## Sn2OF5 (C2/m)
PBEsol results
calculated widest gap in the density of states around EF: 1.927 eV
calculated occupied-unoccupied gap: 1.927 eV

## InSiTe3 (P-31m), Sn substituting for In, 1 in 6
rev-vdW-DF2 results
substitution energy E_sub: 0.3 eV

## TiPtS₃Te (P3m1, #156), point defect As_{S} (site 3 of 3), x_As = 16.7%
r²SCAN+rVV10 results
density of states within about 0.4 eV of the Fermi energy: 0.464 states/eV per atom

## tetragonal Ba₂CoSi₂O₇, point defect Ni_{Co}, 1 of 4 replaced
vdW-DF2 results
total spin magnetic moment of the cell: 11 μ_B
largest atomic spin magnetic moment: 2.566 μ_B

## PdSnSe4 (C2/m), sheet, 1 layer
HISS results
calculated direct band gap: 1.484 eV

## B₄P₂AsSb (R3m, #160)
PBEsol results
remark: doubtful: the gap is so narrow that the bands may be inverted
average electron effective mass: 0.32 m_e

## CdHg₂SeTe₂ (I-4m2, #119), vanadium atom occupying a cadmium lattice site, 1 of 5 replaced
r²SCAN+D3(BJ)-ATM results
remark: doubtful: the moment doesn't fit the electron count, so bands are partly filled on this k-mesh
total spin magnetic moment of the cell: 2.75 μ_B
largest atomic spin magnetic moment: 2.458 μ_B

## CaF2 (Pnma), neutral N interstitial, 48-atom cell
HSE06 results
largest displacement of a host atom: 0.861 Å

## Pt3Ag3Te8 (R-3m), I substituting for Te (next to 1 Ag and 3 Pt), 1 in 16
LDA results
density of states within about 0.4 eV of the Fermi energy: 0.567 states/eV per atom

## Cu₂I₃ (Cc, #9), point defect Zn_{Cu} (site 2 of 2), 1 of 12 replaced
r2SCAN results
substitution energy E_sub: -1.3 eV

## IrPt₄Pd₃ (C2/m, #12), neutral point defect Pd_{Ir}, 32-site supercell, all Δμ = 0 relative to the elemental phases
optB88-vdW results
remark: doubtful: it includes the strain energy of another functional's geometry
defect formation energy: -0.4 eV

## MnFe₄PtNi₂ (Cm, #8)
optPBE-vdW results
density of states within about 0.2 eV of the Fermi energy: 1.012 states/eV per atom
spin polarisation near the Fermi level: -44.66 %
largest atomic spin magnetic moment: 3.052 μ_B

## Fe₂Si (diiron silicide) (P-3m1, #164), point defect Bi_{Si}, 1 of 12 replaced
r2SCAN results
a-axis lattice constant: 3.998 Å
unit-cell parameter c: 4.984 Å
⟨d⟩ from the doped site to its 8 NNs: 2.635 Å
atomic volume change ΔΩ/Ω0: 8.368 %

## AgCuAu₂Sn₂ (C2/m, #12), point defect Cd_{Ag}, 1 of 6 replaced
PBEsol results
a-axis lattice constant: 5.796 Å
unit-cell parameter b: 13.30 Å
unit-cell parameter c: 5.907 Å
⟨d⟩ from the doped site to its 12 NNs: 2.932 Å
atomic volume change ΔΩ/Ω0: 0.901 %

## ordered Cd₀.₅Hg₀.₅S₀.₆₂₅Te₀.₃₇₅ (Pm, #6), neutral point defect V_{S} (site 4 of 5), supercell size: 32 atoms
HSE06 results
calculated widest gap in the density of states around EF: 0.689 eV
calculated occupied-unoccupied gap: 0.689 eV

## La₄AsTe₃ (I4/mmm, #139)
r2SCAN results
ΔHf: -1.9 eV atom⁻¹

## 2H-niobium ditelluride (P6₃/mmc, #194)
LDA results
density of states within about 0.2 eV of the Fermi energy: 0.823 states/eV per atom

## BaAu2GaAl (I-4m2), neutral Al-on-Ba antisite, 25-atom cell
SOGGA11 results
density of states within about 0.4 eV of the Fermi energy: 0.463 states/eV per atom

## Ba2Ag, (100) film, about 12 Å thick, with Zn for the outermost Ag
HSE06 results
density of states within about 0.2 eV of the Fermi energy: 0.977 states/eV per atom

## W3MoSSe7 (Pm), neutral Se vacancy (site 4 of 7), 24-atom cell
r²SCAN+rVV10 results
average displacement of first-nearest-neighbor atoms away from the defect site: -0.059 Å
largest displacement of a host atom: 0.067 Å

## Y2CuO4 (I4/mmm)
PBEsol+DMFT results
largest lasting magnetic moment of any d shell in the paramagnetic regime: 0.237 μ_B
largest instantaneous d-electron local moment: 0.796 μ_B
effective mass enhancement: 2.064

## NbCrCo (Amm2), neutral Nb-on-Co antisite (next to 4 Co, 2 Cr and 6 Nb), 36-atom cell
HSE06 results
density of states within about 0.4 eV of the Fermi energy: 0.768 states/eV per atom

## K2PbZrTe4 (P2/m), Ti substituting for Zr, 1 in 4
r2SCAN results
a-axis lattice constant: 7.910 Å
unit-cell parameter b: 4.402 Å
unit-cell parameter c: 8.443 Å
⟨d⟩ from the doped site to its 6 NNs: 2.870 Å
atomic volume change ΔΩ/Ω0: -0.873 %

## Co₇Pd₃ (P-6m2, #187)
EAM (force field) results
elastic constant C44: 50.84 GPa
Poisson's ratio (Voigt–Reuss–Hill average): 0.353